DFT results

According to r2SCAN, the P-vacancy pair (P(Si)–Vac(Si)) in tetragonal ZrSiO₄ (zirconium silicate) (space group I4₁/amd) (charge state -3) (remark: such values missed their lab check) has an initial-state O 1s core-level shift ΔEB with respect to the perfect crystal for the atom at 1.8 Å from the defect centre of 0.08 eV, an initial-state O 1s core-level shift ΔEB with respect to the perfect crystal for the atom at 1.9 Å from the defect centre of -2.31 eV, an O 1s binding-energy shift from the defect-free crystal in the initial-state approximation (average of 2 atoms 2.1 Å from the defect center) of 0.09 eV, an O 1s binding-energy shift from the defect-free crystal in the initial-state approximation (average of 2 atoms 2.2 Å from the defect center) of -2.34 eV, an initial-state O 1s core-level shift ΔEB with respect to the perfect crystal for the atom at 3.3 Å from the defect centre of 0.21 eV and an initial-state O 1s core-level shift ΔEB with respect to the perfect crystal for the atom at 3.5 Å from the defect centre of -2.33 eV. According to r2SCAN, the Al-Ti pair (Al(Zr)–Ti(Hf)) in ordered Hf₀.₅Zr₀.₅O₂ (space group Pc) (polar o-phase, (001) planes stacked Hf/Zr/Hf/Zr, q = -1) (remark: such values missed their lab check) has an initial-state O 1s core-level shift ΔEB with respect to the perfect crystal for the atom at 1.3 Å from the defect centre of -0.49 eV, an initial-state O 1s core-level shift ΔEB with respect to the perfect crystal for the atom at 1.7 Å from the defect centre of -0.40 eV, an initial-state O 1s core-level shift ΔEB with respect to the perfect crystal for the atom at 2.3 Å from the defect centre of 0.11 eV, an initial-state O 1s core-level shift ΔEB with respect to the perfect crystal for the atom at 2.4 Å from the defect centre of -0.37 eV, an initial-state O 1s ΔBE referenced to the defect-free host (1 atom, distance to defect center 2.6 Å, algebraic minimum over 2 nonequivalent sites at that distance) of -0.55 eV and an initial-state ΔEB(O 1s) w.r.t. perfect crystal (one atom at r = 2.6 Å from defect center, higher-valued of 2 site types at this r) of 0.16 eV. At the r2SCAN level, the Mg-Si pair (Mg(Ga)–Si(Ga)) in β-gallium oxide (space group C2/m) (q = 0, 6-fold and 4-fold coordinated Ga sites, host Ga–O bond lengths 1.94–2.07 Å and 1.84–1.87 Å, respectively) (remark: such values missed their lab check) shows an initial-state O 1s core-level shift ΔEB with respect to the perfect crystal for the atom at 0.8 Å from the defect centre of 0.10 eV, an initial-state O 1s ΔBE referenced to the defect-free host (1 atom, distance to defect center 2.2 Å, algebraic minimum over 2 nonequivalent sites at that distance) of -0.72 eV, an initial-state ΔEB(O 1s) w.r.t. perfect crystal (one atom at r = 2.2 Å from defect center, higher-valued of 2 site types at this r) of 0.50 eV, an initial-state O 1s core-level shift ΔEB with respect to the perfect crystal for the atom at 2.3 Å from the defect centre of -0.42 eV, an initial-state O 1s core-level shift ΔEB with respect to the perfect crystal for the atom at 2.8 Å from the defect centre of 0.43 eV and an initial-state O 1s core-level shift ΔEB with respect to the perfect crystal for the atom at 2.9 Å from the defect centre of 0.14 eV. At the r2SCAN level, the P-vacancy pair (P(Ge)–Vac(O)) in quartz-type germanium dioxide (charge state -1) (remark: such values missed their lab check) shows an initial-state O 1s core-level shift ΔEB with respect to the perfect crystal for the atom at 3.0 Å from the defect centre of -0.43 eV, an initial-state O 1s core-level shift ΔEB with respect to the perfect crystal for the atom at 3.1 Å from the defect centre of -0.46 eV, an initial-state Ge 2p core-level shift ΔEB with respect to the perfect crystal for the atom at 3.1 Å from the defect centre of -0.31 eV, an initial-state O 1s core-level shift ΔEB with respect to the perfect crystal for the atom at 3.2 Å from the defect centre of -0.73 eV, an initial-state Ge 2p core-level shift ΔEB with respect to the perfect crystal for the atom at 3.8 Å from the defect centre of -0.99 eV and an initial-state O 1s core-level shift ΔEB with respect to the perfect crystal for the atom at 3.8 Å from the defect centre of -1.75 eV. According to r2SCAN, the B-F pair (B(Be)–F(O)) in wurtzite beryllium oxide (charge state 0) (remark: such values missed their lab check) has an initial-state O 1s core-level shift ΔEB with respect to the perfect crystal for the atom at 4.5 Å from the defect centre of -0.40 eV. At the r2SCAN level, Y on Sn's site in alpha-SnO (space group P4/nmm) (charge +1) (remark: such values missed their lab check) shows an O 1s binding-energy shift from the defect-free crystal in the initial-state approximation (average of 4 atoms 2.2 Å from the defect center) of 0.06 eV. At the r2SCAN level, La on Hf's site next to interstitial Cu in monoclinic HfO2 (space group P21/c) (charge +2) (remark: such values missed their lab check) shows an initial-state O 1s core-level shift ΔEB with respect to the perfect crystal for the atom at 0.9 Å from the defect centre of 1.62 eV, an initial-state O 1s core-level shift ΔEB with respect to the perfect crystal for the atom at 2.1 Å from the defect centre of 1.85 eV, an O 1s binding-energy shift from the defect-free crystal in the initial-state approximation (average of 2 atoms 2.3 Å from the defect center) of 0.23 eV, an initial-state O 1s core-level shift ΔEB with respect to the perfect crystal for the atom at 2.6 Å from the defect centre of 0.18 eV, an initial-state O 1s ΔBE referenced to the defect-free host (1 atom, distance to defect center 3.1 Å, algebraic minimum over 2 nonequivalent sites at that distance) of 0.42 eV and an initial-state ΔEB(O 1s) w.r.t. perfect crystal (one atom at r = 3.1 Å from defect center, higher-valued of 2 site types at this r) of 1.88 eV. At the r2SCAN level, the Ge-Ge pair (Ge(Zr)–Ge(Zr)) in monoclinic zirconia (charge state 0) (remark: such values missed their lab check) shows an initial-state O 1s core-level shift ΔEB with respect to the perfect crystal for the atom at 1.2 Å from the defect centre of 0.00 eV, an initial-state O 1s core-level shift ΔEB with respect to the perfect crystal for the atom at 2.0 Å from the defect centre of 0.21 eV, an initial-state O 1s core-level shift ΔEB with respect to the perfect crystal for the atom at 2.1 Å from the defect centre of 0.30 eV, an initial-state O 1s core-level shift ΔEB with respect to the perfect crystal for the atom at 2.3 Å from the defect centre of 0.24 eV, an initial-state O 1s core-level shift ΔEB with respect to the perfect crystal for the atom at 2.7 Å from the defect centre of 0.22 eV and an initial-state O 1s core-level shift ΔEB with respect to the perfect crystal for the atom at 2.8 Å from the defect centre of 0.25 eV. According to r2SCAN, the Ca-F pair (Ca(Al)–F(O)) in corundum (alumina) (charge state 0) (remark: such values missed their lab check) has an initial-state O 1s core-level shift ΔEB with respect to the perfect crystal for the atom at 3.0 Å from the defect centre of 0.20 eV, an initial-state O 1s ΔBE referenced to the defect-free host (1 atom, distance to defect center 3.2 Å, algebraic minimum over 2 nonequivalent sites at that distance) of -0.62 eV, an initial-state ΔEB(O 1s) w.r.t. perfect crystal (one atom at r = 3.2 Å from defect center, higher-valued of 2 site types at this r) of 0.16 eV, an initial-state O 1s core-level shift ΔEB with respect to the perfect crystal for the atom at 3.3 Å from the defect centre of 0.16 eV and an initial-state O 1s core-level shift ΔEB with respect to the perfect crystal for the atom at 3.4 Å from the defect centre of 0.13 eV. At the r2SCAN level, the Zn-vacancy pair (Zn(Cu)–Vac(O)) in cuprite cuprous oxide (charge state -1) (remark: such values missed their lab check) shows an initial-state O 1s core-level shift ΔEB with respect to the perfect crystal for the atom at 2.7 Å from the defect centre of -0.68 eV, an initial-state O 1s core-level shift ΔEB with respect to the perfect crystal for the atom at 3.5 Å from the defect centre of -0.44 eV, an initial-state O 1s core-level shift ΔEB with respect to the perfect crystal for the atom at 3.6 Å from the defect centre of -0.56 eV, an initial-state O 1s core-level shift ΔEB with respect to the perfect crystal for the atom at 3.7 Å from the defect centre of -0.59 eV, an initial-state O 1s core-level shift ΔEB with respect to the perfect crystal for the atom at 4.0 Å from the defect centre of -0.61 eV and an initial-state O 1s core-level shift ΔEB with respect to the perfect crystal for the atom at 4.6 Å from the defect centre of -0.69 eV. According to r2SCAN, the vacancy-H pair (Vac(O)–Hᵢ) in MgO (magnesium oxide) (charge state +1) (remark: such values missed their lab check; the H fills the vacancy) has an O 1s binding-energy shift from the defect-free crystal in the initial-state approximation (average of 9 atoms 2.9 Å from the defect center) of 0.51 eV. At the r2SCAN level, the Zr-K pair (Zr(Si)–Kᵢ) in α-quartz silica (charge state +1) (remark: such values missed their lab check) shows an initial-state O 1s core-level shift ΔEB with respect to the perfect crystal for the atom at 4.0 Å from the defect centre of 1.05 eV, an initial-state O 1s core-level shift ΔEB with respect to the perfect crystal for the atom at 4.1 Å from the defect centre of 1.08 eV, an initial-state Si 2p core-level shift ΔEB with respect to the perfect crystal for the atom at 4.1 Å from the defect centre of 1.03 eV and an initial-state Si 2p core-level shift ΔEB with respect to the perfect crystal for the atom at 4.2 Å from the defect centre of 0.72 eV.